First-principles data

Formula  Symmetry  System  Method  Remark  Result
ZrTi3Te8  R-3m  two-dimensional (2D) nanosheet, 3 ML  HSE06+D3(BJ)  doubtful  density of states within about 0.2 eV of the Fermi energy 0.196 states/eV per atom
HfAgZn  -  (100)-oriented slab, roughly 8 angstroms thick, using the ordered phase's crystallographic axes, outermost silver atoms replaced by gold  HSE06 hybrid DFT  -  WF 3.9 eV